Relaxed structures from a DFT study of these cases:
- an O vacancy with added F near the interface of amorphous HfO2 on amorphous Al2O3
- an O vacancy near the interface of amorphous HfO2 on amorphous Al2O3

They can include metastable forms and reference structures, such as a clean host or a free molecule. Learned potentials proposed many of the starting structures, and made any amorphous part.

A periodic cell (Al52FHf40O157, charge +1), relaxed in r2SCAN:
250
Lattice="11 0 0 0 11 0 0 0 23.3476" pbc="T T T"
O 0.781 4.506 0.145
Hf 0.083 6.545 0.216
Hf 1.206 9.482 0.338
Hf 4.719 2.311 0.443
O 2.438 0.151 0.549
O 9.701 3.069 0.511
O 3.781 5.454 0.511
O 7.162 7.259 0.631
Hf 8.194 1.841 0.804
Hf 4.545 9.98 0.945
O 1.78 7.58 1.138
Hf 8.114 8.942 1.08
O 10.108 8.241 1.157
O 4.445 7.83 1.291
O 8.63 10.984 1.476
O 7.511 4.973 1.576
O 1.012 1.927 1.683
Hf 5.378 5.831 1.829
O 6.349 9.83 1.779
O 4.426 1.188 2.021
O 5.096 3.779 1.952
O 10.222 5.659 2.02
Hf 0.098 3.764 2.141
O 0.967 9.787 2.382
O 7.089 1.77 2.625
O 3.516 9.948 2.655
Hf 2.372 0.71 2.759
O 1.677 4.387 3.03
Hf 2.925 8.017 3.032
Hf 10.712 8.256 3.16
O 8.463 9.014 3.169
Hf 8.454 5.258 3.307
O 3.945 6.306 3.319
Hf 7.408 10.888 3.348
O 9.565 3.485 3.536
O 6.63 6.465 3.5
Hf 5.279 2.645 3.656
O 1.251 7.108 3.674
O 3.469 1.839 4.14
O 9.439 6.938 4.221
O 7.105 3.99 4.345
O 1.241 0.861 4.429
O 8.967 0.565 4.497
O 4.49 4.245 4.59
Hf 2.564 5.218 4.579
Hf 7.471 7.94 4.737
O 6.395 9.77 4.747
O 3.194 8.538 4.94
Hf 8.39 2.519 5.048
O 10.79 9.133 4.971
O 6.443 1.593 5.158
Hf 10.762 0.091 5.467
O 1.876 3.56 5.576
Hf 5.69 5.58 5.592
O 7.729 6.073 5.81
O 5.739 7.603 5.835
O 1.268 6.087 6.048
Hf 4.614 9.293 6.003
O 4.146 0.264 6.073
Hf 2.611 1.664 6.083
O 10.283 2.1 6.206
O 10 5.1 6.199
Hf 10.431 7.181 6.161
O 8.602 8.58 6.261
O 3.78 5.882 6.446
O 1.413 0.038 6.821
O 4.293 2.798 6.939
O 8.095 3.181 6.924
Hf 0.609 4.147 7.02
Hf 5.642 1.243 7.143
O 0.829 8.212 7.364
O 9.9 10.638 7.418
O 7.729 0.829 7.489
O 6.224 5.014 7.489
Hf 8.333 5.101 7.517
Hf 2.522 6.981 7.631
Hf 7.911 9.848 7.584
O 5.865 10.135 7.684
O 3.656 8.735 7.82
O 1.572 2.456 7.859
O 9.486 6.86 7.982
Hf 9.409 1.812 8.09
Hf 0.663 9.988 8.349
O 1.459 5.372 8.404
O 10.024 3.857 8.493
Hf 4.812 4.027 8.537
O 3.827 0.825 8.672
O 5.952 2.346 8.86
O 4.095 5.939 9.259
O 10.994 0.844 9.393
O 8.388 9.305 9.39
Hf 4.282 9.975 9.395
Hf 2.209 1.691 9.633
O 3.172 3.546 9.68
O 8.116 5.4 9.706
O 2.119 10.383 9.759
O 2.227 7.361 9.922
Hf 9.486 7.448 9.908
O 10.991 8.732 9.936
O 8.847 2.182 10.024
O 5.786 8.494 9.992
Hf 2.192 5.265 10.27
O 5.842 0.018 10.432
O 0.806 3.82 10.618
Hf 9.648 4.016 10.57
O 5.687 4.062 10.56
Hf 4.499 7.179 10.838
Hf 5.622 1.992 10.879
O 10.443 6.046 11.033
Al 6.953 5.109 11.072
Hf 7.212 9.654 11.07
O 3.653 9.011 11.217
Hf 10.199 0.854 11.314
O 3.745 1.608 11.307
Hf 1.548 8.936 11.352
O 8.377 7.908 11.503
O 1.299 1.481 11.648
O 8.267 0.273 11.807
O 6.2 6.487 11.89
O 3.187 5.976 11.961
O 10.176 2.732 12.125
O 8.174 4.414 12.108
O 10.97 10.119 12.097
Al 0.897 3.206 12.303
O 6.477 2.064 12.722
Al 2.762 1.232 12.778
Al 10.719 6.29 12.8
O 1.089 7.478 12.77
Al 7.46 7.327 12.948
O 6.784 9.084 12.983
O 0.64 4.808 13.151
O 2.138 10.424 13.182
Al 8.143 1.34 13.352
O 2.235 2.921 13.487
O 9.014 6.339 13.581
Al 2.712 6.644 13.571
O 4.25 0.586 13.68
O 9.887 0.766 13.679
Al 0.34 10.619 13.846
O 3.653 8.158 13.857
Al 8.222 4.515 13.975
Al 5.64 1.493 14.194
Al 3.631 9.931 14.168
O 8.673 2.822 14.315
F 6.469 4.472 14.254
O 4.314 5.796 14.374
O 7.057 0.446 14.543
Al 1.62 4.241 14.727
O 6.752 7.215 14.673
Al 6.854 9.68 14.656
Al 4.924 7.407 14.931
O 0.912 1.106 14.959
Al 10.276 2.106 14.952
O 1.856 6.071 15.032
O 10.867 9.583 15.199
O 5.222 9.441 15.303
O 0.018 3.719 15.441
Al 4.779 4.416 15.354
O 5.154 2.619 15.459
O 8.261 9.101 15.556
O 8.454 5.133 15.802
Al 8.244 7.207 15.811
O 3.036 10.461 15.752
O 2.981 4.018 16.003
Al 1.996 0.735 16.227
O 10.011 7.01 16.21
O 9.646 1.158 16.314
Al 9.304 10.352 16.349
Al 10.311 5.137 16.469
Al 0.088 8.384 16.492
O 4.276 7.237 16.602
Al 2.408 6.256 16.817
O 5.696 4.851 16.904
Al 4.361 10.166 16.968
Al 5.46 2.283 17.218
Al 7.474 4.642 17.229
O 1.645 7.903 17.188
O 7.199 2.806 17.314
O 0.859 5.441 17.316
O 7.34 7.115 17.387
O 5.268 0.602 17.475
Al 8.469 1.605 17.523
O 2.508 1.69 17.531
O 7.961 10.921 17.548
O 10.381 9.68 17.61
Al 2.616 3.534 17.742
Al 5.607 7.535 17.741
O 9.749 4.375 17.992
O 5.45 9.228 18.026
O 2.849 10.146 18.142
O 3.214 5.337 18.244
O 4.404 3.156 18.449
Al 4.939 4.982 18.569
Al 2.091 8.674 18.702
Al 6.766 10.26 18.65
O 1.27 3.526 18.938
Al 0.24 4.985 18.994
O 7.629 5.08 18.96
O 9.097 2.029 19.078
Al 2.717 0.532 19.247
O 5.458 6.601 19.188
Al 7.948 6.971 19.224
Al 10.701 10.386 19.219
O 0.87 0.678 19.435
Al 8.861 3.834 19.527
O 9.657 6.971 19.503
O 7.573 8.868 19.46
O 0.679 9.014 19.709
O 3.082 7.922 19.904
O 1.063 6.262 19.953
O 6.705 0.433 20.072
Al 1.008 2.323 20.193
O 2.766 1.967 20.28
O 5.371 4.454 20.309
Al 3.982 3.203 20.398
Al 10.96 7.565 20.448
O 9.47 10.798 20.38
Al 8.265 1.287 20.512
O 10.326 4.151 20.528
O 3.82 10.63 20.479
Al 2.682 6.273 20.683
O 7.865 3.065 20.835
Al 5.757 6.115 21.022
O 7.306 6.981 21.018
O 2.979 4.509 21.116
Al 4.005 8.871 21.122
Al 7.268 8.731 21.188
Al 5.3 0.313 21.251
O 5.097 2.248 21.406
Al 6.418 3.498 21.645
O 5.679 9.384 21.563
O 4.34 6.979 21.692
O 0.517 2.384 21.915
Al 9.56 10.642 22.128
O 0.072 8.082 22.167
O 8.488 1.024 22.297
Al 10.406 3.851 22.343
O 6.413 5.106 22.433
O 1.962 6.342 22.379
O 8.41 9.318 22.423
O 9.476 5.523 22.704
O 3.122 8.973 22.75
Al 2.527 4.57 22.885
O 0.094 10.944 22.896
O 5.169 0.415 23.029
O 2.852 2.801 23.23
Al 1.382 1.546 23.293
O 6.651 2.731 23.295
Al 7.814 5.738 23.319
Al 3.321 7.155 23.325

A periodic cell (Al52FHf40O157, net moment 1 μB), relaxed in r2SCAN:
250
Lattice="11 0 0 0 11 0 0 0 23.3476" pbc="T T T"
Al 7.784 5.735 0.003
Al 3.313 7.173 0.027
O 0.762 4.519 0.153
Hf 0.052 6.557 0.262
Hf 1.202 9.507 0.342
Hf 4.71 2.291 0.435
O 2.426 0.171 0.534
O 9.677 3.078 0.511
O 3.763 5.466 0.535
O 7.119 7.263 0.635
Hf 8.177 1.834 0.805
Hf 4.521 10.002 0.994
Hf 8.071 8.95 1.11
O 1.753 7.613 1.169
O 10.05 8.222 1.171
O 4.428 7.841 1.335
O 8.604 10.976 1.473
O 7.479 4.978 1.606
O 0.994 1.942 1.673
O 6.314 9.83 1.836
O 5.068 3.76 1.935
Hf 5.359 5.827 1.856
O 4.406 1.145 2.002
O 10.18 5.625 2.021
Hf 0.066 3.763 2.159
O 0.883 9.865 2.351
O 7.042 1.757 2.575
O 3.437 9.94 2.677
Hf 2.341 0.729 2.758
O 1.645 4.423 3.032
Hf 2.892 8.002 3.082
Hf 10.659 8.357 3.172
O 8.441 9.035 3.19
O 3.903 6.288 3.323
Hf 8.439 5.248 3.353
Hf 7.371 10.912 3.399
O 9.543 3.462 3.55
O 6.6 6.457 3.514
Hf 5.283 2.636 3.641
O 1.171 7.186 3.7
O 3.462 1.852 4.115
O 9.428 6.953 4.193
O 1.242 0.862 4.436
O 7.079 3.948 4.35
O 8.982 0.563 4.468
O 4.497 4.241 4.576
Hf 2.584 5.157 4.6
Hf 7.475 7.922 4.75
O 6.406 9.744 4.798
O 3.209 8.48 4.986
O 10.766 9.165 4.999
O 6.449 1.516 5.064
Hf 8.388 2.491 5.087
Hf 10.762 0.123 5.5
O 1.859 3.519 5.547
Hf 5.71 5.547 5.612
O 7.753 6.012 5.75
O 5.753 7.565 5.864
O 4.158 0.229 6.015
Hf 2.633 1.644 6.087
O 10.035 5.059 6.12
O 1.321 6.058 6.057
Hf 10.509 7.16 6.114
Hf 4.628 9.261 6.05
O 10.261 2.07 6.232
O 8.613 8.52 6.271
O 3.812 5.797 6.511
O 1.421 0.037 6.824
O 4.329 2.79 6.882
O 8.074 3.186 6.927
Hf 0.618 4.125 7.027
Hf 5.638 1.205 7.122
O 7.723 0.82 7.309
O 0.887 8.206 7.351
O 9.907 10.587 7.434
O 6.268 5.036 7.515
Hf 8.386 5.09 7.489
Hf 7.925 9.829 7.551
Hf 2.555 6.951 7.668
O 5.867 10.125 7.69
O 1.639 2.473 7.817
O 9.629 6.782 7.925
O 3.682 8.708 7.863
Hf 9.353 1.743 8.14
O 1.478 5.351 8.419
Hf 0.678 9.971 8.354
O 10.044 3.827 8.455
Hf 4.813 4.038 8.503
O 3.812 0.785 8.589
O 5.934 2.333 8.81
O 8.232 8.939 9.241
O 0.052 0.925 9.338
O 4.081 5.951 9.271
Hf 4.294 9.979 9.434
Hf 2.217 1.69 9.6
O 3.204 3.553 9.682
O 8.18 5.454 9.669
O 2.126 10.358 9.774
Hf 9.503 7.388 9.858
O 10.963 8.76 9.934
O 8.711 2.272 9.985
O 2.198 7.345 9.964
O 5.761 8.511 10.036
Hf 2.184 5.254 10.303
O 5.9 0.021 10.371
Hf 9.687 3.982 10.53
O 5.756 4.077 10.497
O 0.837 3.746 10.551
Hf 5.692 1.991 10.834
Hf 4.519 7.176 10.855
Al 7.015 5.129 11.03
O 10.551 6.011 10.976
Hf 7.319 9.672 10.991
Hf 10.145 0.741 11.235
O 3.801 1.551 11.214
O 3.635 8.99 11.26
Hf 1.539 8.92 11.375
O 8.476 7.925 11.515
O 1.327 1.414 11.573
O 8.198 0.324 11.848
O 6.257 6.493 11.875
O 10.175 2.645 12.044
O 8.262 4.436 12.043
O 3.233 5.959 12.005
O 10.961 10.102 12.133
Al 0.894 3.108 12.217
Al 2.792 1.203 12.678
O 6.459 2.149 12.709
Al 10.766 6.25 12.741
O 1.125 7.429 12.822
Al 7.501 7.373 12.93
O 6.835 9.117 12.944
O 0.633 4.729 13.08
O 2.132 10.446 13.199
Al 8.123 1.379 13.336
O 2.269 2.89 13.353
O 9.091 6.32 13.532
O 4.258 0.631 13.632
Al 2.752 6.607 13.614
O 9.815 0.747 13.715
Al 8.411 4.576 13.901
Al 0.334 10.695 13.874
F 6.633 4.613 14.047
O 3.55 8.188 13.985
Al 5.618 1.564 14.162
Al 3.585 10.012 14.243
O 8.653 2.859 14.274
O 4.413 5.864 14.448
O 7.016 0.515 14.536
Al 6.844 9.749 14.611
Al 1.538 4.068 14.66
O 6.775 7.273 14.678
O 0.874 1.209 14.894
Al 10.227 2.121 14.925
Al 4.923 7.543 14.994
O 1.975 5.819 15.056
Al 5.316 4.609 15.198
O 10.832 9.644 15.21
O 5.199 9.491 15.264
O 5.226 2.816 15.379
O 10.858 3.804 15.352
O 8.221 9.18 15.578
O 8.435 5.209 15.774
O 3.078 10.797 15.766
Al 8.215 7.299 15.857
Al 2.211 1.339 16.03
O 2.438 3.199 15.979
O 9.99 7.081 16.186
O 9.65 1.216 16.328
Al 9.325 10.412 16.329
Al 10.251 5.183 16.42
Al 0.064 8.456 16.493
O 4.334 7.339 16.656
Al 2.274 6.252 16.801
O 5.853 4.894 16.892
Al 4.349 10.3 16.991
O 1.636 7.921 17.14
Al 5.515 2.395 17.161
O 5.297 0.727 17.315
O 7.254 2.85 17.35
Al 7.655 4.663 17.315
O 0.728 5.508 17.346
O 7.37 7.172 17.46
Al 8.513 1.646 17.564
O 10.343 9.689 17.625
O 8.014 10.968 17.595
O 2.492 1.549 17.74
Al 2.545 3.388 17.777
Al 5.627 7.623 17.799
O 9.587 4.379 17.923
O 3.205 5.178 17.886
O 5.532 9.34 18.019
O 2.965 10.07 18.196
O 4.419 3.168 18.414
Al 4.913 4.986 18.469
Al 2.122 8.656 18.682
Al 6.88 10.248 18.693
O 1.172 3.548 18.942
Al 0.159 5.054 19.025
O 9.139 2.051 19.132
O 7.62 5.129 19.057
Al 2.692 0.509 19.246
O 5.334 6.595 19.172
Al 10.695 10.374 19.228
Al 8.017 6.975 19.259
O 0.86 0.634 19.547
O 9.741 6.871 19.497
O 7.666 8.861 19.5
Al 8.822 3.843 19.581
O 0.682 8.985 19.67
O 3.069 7.924 19.943
O 1.129 6.258 19.96
O 6.713 0.435 20.081
Al 1.002 2.309 20.194
O 2.756 1.998 20.281
O 5.359 4.449 20.275
Al 3.982 3.216 20.395
O 9.456 10.777 20.392
Al 8.273 1.282 20.531
O 10.27 4.234 20.542
Al 0.01 7.555 20.46
O 3.789 10.653 20.536
Al 2.697 6.318 20.786
O 7.841 3.048 20.854
Al 5.736 6.106 20.99
O 7.282 6.985 20.996
O 2.991 4.54 21.126
Al 3.99 8.897 21.142
Al 7.266 8.723 21.214
Al 5.297 0.312 21.253
O 5.08 2.249 21.418
O 5.678 9.382 21.523
Al 6.396 3.502 21.648
O 4.334 6.978 21.72
O 0.49 2.423 21.908
Al 9.548 10.627 22.141
O 0.066 8.09 22.172
O 8.482 1.013 22.305
Al 10.384 3.881 22.355
O 6.404 5.111 22.417
O 1.946 6.36 22.43
O 8.393 9.31 22.45
O 9.448 5.547 22.73
O 3.127 8.979 22.779
Al 2.515 4.577 22.907
O 0.086 10.959 22.888
O 5.189 0.392 23.036
O 2.841 2.811 23.23
Al 1.36 1.564 23.282
O 6.637 2.735 23.293

A periodic cell (Al52FHf40O157, charge +1), relaxed in r2SCAN:
250
Lattice="11 0 0 0 11 0 0 0 23.3476" pbc="T T T"
Al 3.317 7.162 0.018
O 0.765 4.512 0.149
Hf 0.063 6.552 0.234
Hf 4.709 2.29 0.436
Hf 1.206 9.495 0.351
O 9.682 3.078 0.512
O 3.765 5.456 0.535
O 2.431 0.162 0.55
O 7.136 7.264 0.62
Hf 8.186 1.835 0.806
Hf 4.535 9.989 0.977
Hf 8.095 8.94 1.099
O 1.762 7.597 1.165
O 10.088 8.237 1.159
O 4.436 7.83 1.326
O 8.612 10.976 1.482
O 7.49 4.982 1.582
O 0.993 1.931 1.678
Hf 5.369 5.819 1.841
O 6.333 9.821 1.812
O 5.081 3.76 1.944
O 4.426 1.156 2.014
O 10.205 5.656 2.024
Hf 0.084 3.766 2.141
O 0.926 9.821 2.378
O 7.086 1.768 2.624
O 3.478 9.941 2.676
Hf 2.354 0.716 2.757
O 1.665 4.394 3.027
Hf 2.917 8.005 3.061
Hf 10.699 8.273 3.159
O 8.458 9.016 3.18
Hf 8.444 5.26 3.319
O 3.937 6.293 3.334
Hf 7.393 10.89 3.367
O 9.553 3.483 3.535
O 6.617 6.464 3.501
Hf 5.279 2.636 3.649
O 1.228 7.12 3.689
O 3.461 1.841 4.125
O 9.436 6.943 4.212
O 7.087 3.974 4.337
O 1.244 0.855 4.435
O 8.971 0.552 4.489
O 4.49 4.234 4.582
Hf 2.571 5.191 4.581
Hf 7.473 7.93 4.742
O 6.396 9.754 4.766
Hf 8.388 2.506 5.035
O 3.198 8.495 4.972
O 10.79 9.127 4.982
O 6.446 1.559 5.132
Hf 10.762 0.086 5.472
O 1.871 3.542 5.564
Hf 5.702 5.56 5.587
O 7.742 6.04 5.772
O 5.746 7.58 5.848
O 4.146 0.244 6.043
Hf 4.622 9.276 6.018
Hf 2.612 1.649 6.076
O 1.304 6.077 6.058
Hf 10.468 7.183 6.147
O 10.279 2.084 6.188
O 10.028 5.103 6.174
O 8.603 8.56 6.264
O 3.803 5.821 6.489
O 1.413 0.029 6.826
O 4.296 2.788 6.91
O 8.098 3.177 6.901
Hf 0.626 4.154 7.021
Hf 5.635 1.225 7.128
O 0.855 8.198 7.372
O 9.899 10.621 7.411
O 7.726 0.82 7.465
O 6.251 5.016 7.488
Hf 8.358 5.097 7.494
Hf 2.552 6.959 7.647
Hf 7.911 9.837 7.575
O 5.865 10.124 7.679
O 1.577 2.456 7.84
O 3.67 8.718 7.838
O 9.516 6.858 7.96
Hf 9.408 1.796 8.068
O 1.468 5.372 8.423
Hf 0.67 9.971 8.357
O 10.03 3.848 8.452
Hf 4.805 4.041 8.5
O 3.818 0.803 8.624
O 5.94 2.348 8.824
O 4.081 5.942 9.258
O 10.984 0.826 9.372
O 8.39 9.288 9.379
Hf 4.279 9.974 9.407
Hf 2.213 1.685 9.605
O 3.189 3.544 9.676
O 8.15 5.423 9.675
O 2.128 10.363 9.767
Hf 9.499 7.437 9.893
O 8.839 2.185 9.988
O 2.242 7.35 9.976
O 5.782 8.486 9.992
O 0.002 8.73 9.955
Hf 2.191 5.256 10.295
O 5.854 0.016 10.402
Hf 9.671 3.995 10.527
O 5.72 4.076 10.519
O 0.817 3.77 10.552
Hf 5.625 1.997 10.833
Hf 4.499 7.171 10.844
Al 6.989 5.118 11.041
O 10.515 6.037 10.976
Hf 7.21 9.639 11.057
O 3.75 1.567 11.237
O 3.665 9.004 11.25
Hf 10.194 0.814 11.297
Hf 1.559 8.929 11.392
O 8.396 7.901 11.498
O 1.302 1.437 11.588
O 8.246 0.275 11.763
O 6.227 6.482 11.884
O 8.246 4.414 12.037
O 3.233 5.954 12
O 10.187 2.695 12.089
O 10.976 10.113 12.122
Al 0.905 3.157 12.228
Al 2.771 1.209 12.71
O 6.461 2.097 12.678
Al 10.76 6.265 12.746
O 1.122 7.441 12.818
Al 7.474 7.334 12.953
O 6.8 9.088 12.983
O 0.654 4.765 13.078
O 2.132 10.44 13.193
Al 8.109 1.346 13.305
O 2.263 2.901 13.364
O 9.074 6.31 13.518
O 4.248 0.629 13.642
Al 2.753 6.595 13.618
O 9.822 0.749 13.664
Al 8.404 4.552 13.904
Al 0.336 10.675 13.88
F 6.625 4.607 14.029
O 3.546 8.181 13.979
Al 5.619 1.55 14.163
O 8.626 2.828 14.26
Al 3.58 10.003 14.251
O 4.405 5.856 14.446
O 7.019 0.486 14.508
Al 6.828 9.729 14.647
Al 1.536 4.072 14.677
O 6.762 7.252 14.696
O 0.865 1.195 14.884
Al 10.213 2.113 14.907
Al 4.909 7.531 15.004
O 1.974 5.818 15.064
Al 5.317 4.606 15.194
O 10.815 9.628 15.203
O 10.841 3.799 15.325
O 5.182 9.48 15.279
O 5.229 2.816 15.36
O 8.213 9.161 15.59
O 8.429 5.193 15.765
O 3.053 10.778 15.767
Al 8.207 7.282 15.87
Al 2.195 1.324 16.038
O 2.422 3.185 15.985
O 9.985 7.067 16.179
O 9.628 1.198 16.302
Al 9.314 10.394 16.341
Al 10.245 5.172 16.417
Al 0.06 8.442 16.493
O 4.327 7.33 16.666
Al 2.272 6.244 16.81
O 5.851 4.882 16.889
Al 4.341 10.292 16.991
Al 5.51 2.394 17.147
O 1.631 7.911 17.14
O 5.287 0.726 17.261
O 7.25 2.838 17.338
Al 7.653 4.646 17.314
O 0.723 5.491 17.34
O 7.366 7.16 17.468
Al 8.506 1.634 17.557
O 10.344 9.68 17.623
O 8.01 10.954 17.599
O 2.488 1.536 17.745
Al 2.544 3.375 17.783
Al 5.623 7.62 17.809
O 9.579 4.363 17.913
O 3.203 5.168 17.892
O 5.535 9.339 18.022
O 2.967 10.062 18.199
O 4.418 3.156 18.41
Al 4.914 4.975 18.469
Al 2.124 8.647 18.681
Al 6.892 10.226 18.708
O 1.169 3.537 18.942
Al 0.157 5.044 19.023
O 9.131 2.041 19.124
O 7.619 5.114 19.057
O 5.337 6.585 19.177
Al 10.698 10.367 19.227
Al 2.693 0.499 19.251
Al 8.017 6.955 19.265
O 9.743 6.851 19.488
O 7.666 8.838 19.513
O 0.861 0.624 19.552
Al 8.822 3.829 19.578
O 0.683 8.976 19.664
O 3.072 7.915 19.94
O 1.131 6.248 19.952
O 6.715 0.423 20.084
Al 1.004 2.3 20.196
O 2.758 1.989 20.283
O 5.364 4.436 20.271
Al 3.987 3.205 20.393
Al 0.011 7.545 20.447
O 9.457 10.771 20.388
Al 8.276 1.273 20.532
O 10.271 4.222 20.536
O 3.795 10.643 20.537
Al 2.7 6.307 20.777
O 7.849 3.039 20.863
Al 5.732 6.092 20.99
O 7.288 6.964 21.012
O 2.996 4.53 21.123
Al 3.992 8.889 21.141
Al 7.267 8.705 21.228
Al 5.299 0.306 21.255
O 5.084 2.241 21.419
O 5.68 9.372 21.541
Al 6.398 3.49 21.648
O 4.335 6.97 21.72
O 0.49 2.413 21.91
Al 9.56 10.623 22.135
O 0.07 8.081 22.158
O 8.493 1.007 22.31
Al 10.385 3.87 22.346
O 6.391 5.098 22.422
O 1.95 6.349 22.423
O 8.408 9.304 22.446
O 9.455 5.539 22.721
O 3.125 8.971 22.779
Al 2.519 4.566 22.901
O 0.095 10.952 22.895
O 5.186 0.394 23.037
O 2.839 2.801 23.233
Al 1.359 1.551 23.284
O 6.64 2.725 23.302
Al 7.786 5.738 23.319
